Calculated properties

Calculations on LaMn2Sb2 in P-3m1 with DFT-r2SCAN yield a vt (polycrystal) of 2.210 km s⁻¹ and a Debye characteristic temperature from elastic data of 244.9 K.
Calculations on SrSn2SbAs in C2/m with PET-OMAD-S (machine-learned potential) yield a vt (polycrystal) of 2.166 km s⁻¹ and a Debye characteristic temperature from elastic data of 231.2 K.
With rigid-ion Morse (force field), we obtain for SrCa3Sn2O8 in Pm a vt (polycrystal) of 3.487 km s⁻¹ and a Debye characteristic temperature from elastic data of 484.7 K.
With DFT (LDA), we obtain for RbK2Cu3AsP in R3m a vt (polycrystal) of 1.972 km s⁻¹ and a Debye characteristic temperature from elastic data of 232.7 K.
With DFT-r2SCAN, we obtain for TbRu2B2 in I4/mmm a vt (polycrystal) of 2.472 km s⁻¹ and a Debye characteristic temperature from elastic data of 335.9 K.
Calculations on LaMn2AlGaC in P4mm with DFT-PBEsol yield a vt (polycrystal) of 3.904 km s⁻¹ and a Debye characteristic temperature from elastic data of 525.8 K.
With PET-MAD-S 1.6 (machine-learned potential), we obtain for Au10ZnAg in C2/m a vt (polycrystal) of 1.069 km s⁻¹ and a Debye characteristic temperature from elastic data of 139.2 K.
With DFT-PBEsol, we obtain for Cs2Sb2OTe3 in P1 a vt (polycrystal) of 0.970 km s⁻¹ and a Debye characteristic temperature from elastic data of 96.21 K.